Calculated properties

O2_ads on ruthenium (10-11)
functional: rev-vdW-DF2
remark: some starts fell apart, so it may be short-lived
d_min(O–Ru), adsorbate O to surface Ru: 1.92 Å
d(O–O) in the adsorbate: 1.42 Å